{"compound": "amorphous indium gallium zinc oxide with an atomic ratio of In:Ga:Zn = 1:2:1", "system": "O atom (of a hydroxyl; neighbours In at 2.17 Å (which has 5 O), In at 2.26 Å (6 O), Zn at 2.26 Å (5 O); H at 0.971 Å; 0.97 Å from the defect) at interstitial H (charge +1; as a hydroxyl; nearest metals In at 2.6 Å, Zn at 2.7 Å, In at 2.8 Å, Zn at 2.9 Å and In at 3.0 Å)", "method": "r2SCAN with a full core hole", "remark": "such values missed their lab check; a learned potential made the glass", "shift of the onset of the O K-edge absorption (relative to the same atom without the defect) [eV]": 2.14, "shift of the centroid of the O K-edge absorption (relative to the same atom without the defect) [eV]": 0.73}
{"compound": "amorphous indium gallium zinc oxide with an atomic ratio of In:Ga:Zn = 1:1:2", "system": "In atom (bonded to 5 O at 2.08 to 2.23 Å), quenched structure 8, no defects", "method": "r2SCAN with semicore states", "remark": "such values missed their lab check, which had only other elements; a learned potential made the glass", "quadrupole coupling C_Q of ¹¹⁵In [MHz]": -247}
{"compound": "α-cristobalite SiO2(101) with 4.9 single silanols per nm²", "system": "reaction O-AlMe(OiPr)* + NH2 → O-Al(OiPr)(CH2)* + NH3 (hydrogen abstraction by a radical; following O-H* + AlMe2(OiPr) → O-AlMe(OiPr)* + CH4; the grafted Al is bonded to one O and one OH of the surface), 1.63 nm² cell", "method": "HSE06-D3(BJ)//r2SCAN+rVV10", "remark": "not checked against measurements; a higher saddle may lie on the way; a lower path may exist; depends by tenths of an eV on whether the radical is hydrogen-bonded; depends on whether the radical takes a hydrogen bond", "activation barrier (from the adsorbed state) [eV]": 0.95}
{"compound": "InGaZnO4", "space_group": "P2/m", "system": "W on Ga's site, Ga and Zn ordered in rows, charge +2, spin 1/2, about Cs symmetry, nucleus: In with 6 O at 2.12 to 2.29 Å, 3.69 Å from the atom with the most spin, mean of 2 alike", "method": "HSE06", "remark": "sensitive to the k-mesh; the sign means little, as η is near 1", "quadrupole coupling eQVzz/h of ¹¹⁵In [MHz]": 171, "field-gradient asymmetry η": 0.95}
{"compound": "ferroelectric orthorhombic HfO2", "system": "defect pair of lanthanum replacing hafnium and carbon replacing oxygen, charge +1, at a 4-fold site of O, C1 symmetry, local vibrational mode: the only one", "method": "r2SCAN", "remark": "its lab check passed, but had no case like this", "harmonic wavenumber [cm-1]": 874, "harmonic wavenumber (¹³C in place of ¹²C at the defect's C) [cm-1]": 852}
{"compound": "Ge interstitial in a-Si2N2O", "system": "in the 0 charge state, mean over the most stable site of each cell", "method": "HSE06 on r2SCAN geometries", "remark": "not checked against measurements; a learned potential made the glass; the guest binds to a flaw of the glass in some cells", "solution energy (against a free Ge atom) [eV]": -2.10}
{"compound": "monoclinic HfO2(010) film contacted on both sides by W(110)", "system": "Hf atom (bonded to 5 O at 2.08 to 2.17 Å and 1 W at 3.18 Å; 4.3 Å from the defect's centre; 3.0 Å into the monoclinic HfO2(010) from the electrode's outer plane) at C on O's site (1.4 Å outside the electrode's outer plane) in a stack", "method": "r2SCAN ΔSCF", "remark": "atoms' shifts narrowly missed their lab check; one small model of the interface; atoms move off their sites; without the defect, a final state screened by an electron from the metal, up to 1 eV under the poorly screened one; a final state screened by an electron from the metal, up to 1 eV under the poorly screened one; the frozen core made Hf's shifts 21% too large in test molecules", "core-level Hf 4f binding-energy shift (relative to the same atom without the defect) [eV]": -0.10}
{"compound": "clean β-Si3N4(0001) surface", "system": "N atom (in C5H16NSi2; bonded to H and 2 Si, and to Si of the surface; donating an H bond to N) of reacted SiMe3(NHSiMe3) (split into C5H16NSi2 (on N and Si) and CH3 (on Si)), at a coverage of 0.67/nm²", "method": "r2SCAN ΔSCF on r2SCAN+rVV10 geometries", "remark": "its lab check passed, but had no case like this; the surface is metastable, as it has a lower form; other products may be lower", "core-level N 1s binding energy (from the vacuum level of the adsorbate-free surface, calibrated to one measured line) [eV]": 404.52, "core-level N 1s binding-energy shift (relative to the substrate's own line) [eV]": 1.88, "initial-state part of the N 1s shift (relative to the substrate's own line) [eV]": 1.69, "final-state (screening) part of the N 1s shift (relative to the substrate's own line) [eV]": 0.19}
{"compound": "dissociation of adsorbed CH3OH into CH2OH* and H* on Ru(10-15) bearing 2.2 trimethylenemethane per nm²", "system": "1.35 nm² cell, tmm: trimethylenemethane", "method": "harmonic transition-state theory on r2SCAN+rVV10//rev-vdW-DF2", "remark": "the same calculation in rev-vdW-DF2 missed its lab check on clean surfaces' barriers; the layer rearranges into a lower form than its reference; the layer has a lower arrangement that the search missed; the barrier may be far too high, as the path may not begin at the reactant's lowest pose; counts from the reactant's rearranged layer; the top may be too high, as its layer is in a higher form than the reactant's; the search may have missed a lower arrangement of the layer", "log10 of the forward rate constant in s⁻¹ (200 °C)": 6.2, "log10 of the forward rate constant in s⁻¹ (300 °C)": 7.2, "log10 of the forward rate constant in s⁻¹ (400 °C)": 7.8, "log10 of the backward rate constant in s⁻¹ (300 °C, per site at unit coverages)": 3.0}
{"compound": "a-GaZnO (Ga:Zn = 1:1)", "system": "Zn atom (bonded to 4 O and 1 H; to 4 O without the defect; 2.11 Å from the defect) at interstitial H (charge -1; as H on metal; nearest metals Ga at 1.5 Å, Zn at 2.1 Å, Ga at 2.7 Å, Zn at 2.9 Å and Ga at 3.1 Å)", "method": "r2SCAN", "remark": "not checked against measurements; a learned potential made the glass; usually not the lowest form at this charge; without the cell's charged background, about 0.2 eV higher per unit of positive charge; with the core hole its sign may differ", "initial-state Zn 1s binding-energy shift (relative to its element's mean in the defect-free film) [eV]": 0.02, "initial-state Zn 1s binding-energy shift (relative to the same atom without the defect) [eV]": 0.10}
{"compound": "isolated Ti adatom on strained Cu(100) (in-plane εxx = εyy = −3%)", "method": "r2SCAN+rVV10", "remark": "not checked against measurements", "hopping diffusion barrier in the easiest direction [eV]": 0.343}
{"compound": "zinc-blende BN", "system": "defect pair of a vacancy on the boron sublattice and oxygen replacing nitrogen, charge 0, spin 1, about C3v symmetry, nucleus: B with 4 N at 1.56 Å, 2.88 Å from the atom with the most spin, mean of 6 alike", "method": "DD-PBE0 on HSE06 geometries", "isotropic ¹¹B hyperfine coupling a [MHz]": -0.95, "axial ¹¹B hyperfine coupling b (A∥ = a + 2b) [MHz]": 0.36, "quadrupole coupling eQVzz/h of ¹¹B [MHz]": -0.04, "net spin on the atom (in its Voronoi cell) [electrons]": -0.002}
{"compound": "initially bare Mo(110), then modified (added H: 28.6 per nm²)", "system": "recoil ejection of MoH2 from the surface, kick along the outward normal to the group MoH2 as a whole, which has 6 Mo-Mo and 5 Mo-H bonds to the surface and whose Mo lies 1.59 Å below the highest atom, 0.84 nm² cell at 0 K, one trajectory after a recoil of 6.639 eV", "method": "r2SCAN molecular dynamics", "gain in potential energy (at 16.19 fs) [eV]": 0.95, "gain in potential energy (at 31.59 fs) [eV]": 2.15, "gain in potential energy (at 49.19 fs) [eV]": 3.41, "gain in potential energy (at 73.39 fs) [eV]": 4.45, "gain in potential energy (at 104.42 fs) [eV]": 4.96, "gain in potential energy (at 145.54 fs) [eV]": 5.57}
{"compound": "bare InP(110)", "system": "etch step CH2F2(g) → CH2F (on 1 P) + F (on 1 In) (CH2F2 breaking its C-F bond), 1.47 nm² cell", "method": "r2SCAN+rVV10", "F-C distance at the transition state (a bond that the reaction breaks) [Å]": 1.89, "lower bound on the transition state's imaginary frequency [cm-1]": 471}
{"compound": "layered hexagonal (held flat) Al0.75Sc0.25N with C on 4.17% of the anion sites and O on 4.17% of the anion sites", "system": "zero stress, one Al36Sc12C2N44O2 special quasirandom structure (SQS)", "method": "PBEsol", "remark": "the same calculation in HSE06 missed its lab check", "calculated band gap (counting any defect levels) [eV]": 1.49}
{"compound": "bare WC(0001), ending in W", "system": "ordered monolayer of the thiol C18H38S (R-SH → RS* + ½ H2, R = octadecyl), packing density 4.55 molecules/nm², 1 per supercell", "method": "r2SCAN+rVV10 on rev-vdW-DF2 geometries", "remark": "not checked against measurements", "reaction energy per molecule (from the uncoated surface and the gas, negative if favourable) [eV]": -4.12, "work function of the uncoated surface [eV]": 5.15}
{"compound": "the aqueous equilibrium [Ru(C3H4N2)2(H2O)4]³⁺ ⇌ [Ru(C3H4N2)2(OH)(H2O)3]²⁺ + H⁺", "system": "ligand, in any protonation state: imidazole", "method": "LC-ωPBE-D3(BJ)/SMD//B3LYP-D4 with no outer waters and a literature proton hydration energy", "remark": "the same calculation in ωB97M-V/SMD missed its lab check; the method's mean absolute error on like measurements is 4.1 log units", "pKa at 25 °C": -2.9}
{"compound": "an adatom of Mn on free-standing monolayer 2H-WSe2", "method": "rev-vdW-DF2", "remark": "not checked against measurements", "formation energy when neutral (from α-Mn) [eV]": 3.54}
{"compound": "2×1 reconstruction of the clean Ge(001) surface", "system": "reaction GeH4(g) → GeH3* + H* (dissociative adsorption; GeH3 goes to the B atom and H to the Ge atom) at the two atoms of one dimer (bare Ge and bare B), in-plane supercell area 2.56 nm²", "method": "r2SCAN+rVV10", "remark": "one fragment hasn't reached its own site; other bonds change too", "zero-point correction to the reaction energy (from the separated reactants to the product) [eV]": 0.01}
{"compound": "sapphire (Al2O3)", "system": "defect pair of zirconium replacing aluminum and magnesium replacing aluminum, charge +1, spin 1/2, about C1 symmetry, nucleus: O with 4 Al at 1.89 to 2.07 Å, 2.37 Å from the atom with the most spin", "method": "r2SCAN on HSE06 geometries", "remark": "in a test radical the isotropic part was over 25% off the all-electron value", "isotropic ¹⁷O hyperfine coupling a [MHz]": -47.4, "axial ¹⁷O hyperfine coupling b (A∥ = a + 2b) [MHz]": -48.1}
{"compound": "unsupported (110) slab of rutile TiO2 (space group P42/mnm) containing 6 cation layers", "system": "2 × 1 lateral supercell, no passivation, Nd_Ti ×2 and V_O ×1 per 38 Å² cell, dopants in the outermost cation plane", "method": "one-shot HSE06 on r2SCAN+rVV10 orbitals and geometries", "remark": "not checked against measurements; one-shot gaps come out too wide in this compound; the k-mesh can miss a band edge; 4f levels left out", "electron affinity (face near the dopants) [eV]": 4.46, "electron affinity (far face) [eV]": 4.38, "calculated band gap (counting any surface states) [eV]": 3.89}
{"compound": "diamond cubic Si", "system": "defect pair of germanium at a substitutional site and gold at a substitutional site, total magnetization (μB): 2 for q = +1, 3 for q = 0", "method": "r2SCAN", "remark": "the spin is unsure; such energies were too low in their lab check", "vertical emission energy if radiative (electron capture at charge +1) [eV]": 0.60, "vertical photoionization energy (electron release from charge 0) [eV]": 0.70, "vertical emission energy if radiative (hole capture at charge 0) [eV]": 0.08, "vertical photoionization energy (hole release from charge +1) [eV]": 0.18}
{"compound": "centrosymmetric orthorhombic (Pbcn) HfO2 with Y dopants on 6.25% of the metal sites and dopant-compensating vacancies on 1.56% of the O sites", "system": "epitaxial constraint: polar phase (111), biaxial strain +3%, orientation of lowest energy for this phase, 1 SQS, Hf30Y2O63", "method": "r2SCAN", "remark": "not checked against measurements", "shortest edge of the pseudocubic cell [Å]": 5.055, "middle edge of the pseudocubic cell [Å]": 5.234, "longest edge of the pseudocubic cell [Å]": 5.575}
{"compound": "SiHCl3 adsorbed on N-precovered (11.8 nm⁻²) Si-terminated Mo3Si(110)", "system": "slab cell with a surface area of 1.35 nm²", "method": "optB88-vdW//rev-vdW-DF2", "remark": "the same calculation in rev-vdW-DF2 missed its lab check on clean surfaces; the surface itself rearranges; the layer rearranges into a lower form than its reference; may include a further rebuilding of the surface; it binds differently on the clean surface", "change in adsorption energy from the clean surface (positive if weaker) [eV]": -0.05}